Calculated properties

We ran transition-state theory on optB88-vdW//r²SCAN+rVV10 on the reaction O-[C2H6ClSi]* + HfCl4 → O-HfCl3* + [C2H6ClSi]Cl at a full inhibitor layer of dichlorodimethylsilane (bound by SiMe2Cl2 + H* → SiC2H6Cl* + HCl; 3.3 per nm²), less one molecule per cell, on amorphous HfO2 with 6.7 OH per nm² (1.19 nm² cell, gas at 10 Pa) (remark: not checked against measurements; an unconfirmed saddle; one patch of a glass that a learned potential made; with estimated vibrations) and found that its log10 of the rate constant from the adsorbed state in s⁻¹ at 250 °C is -3.5.

We ran transition-state theory on HSE06-D3(BJ)//r²SCAN+rVV10 on the reaction O-H* + CoCp(CO)2 → O-Co(CO)2* + CpH (CoCp(CO)2 = dicarbonyl(cyclopentadienyl)cobalt) at a full inhibitor layer of acetic acid (bound by AcOH + OH* → C2H3O2* + H2O; 3.4 per nm²), less one molecule per cell, on amorphous SiO2 with 4.1 OH per nm² (1.45 nm² cell, gas at 10 Pa) (remark: not checked against measurements; one patch of a glass that a learned potential made; the slab has a lower form; with estimated vibrations) and found that its log10 of the rate constant from the adsorbed state in s⁻¹ at 250 °C is -8.7.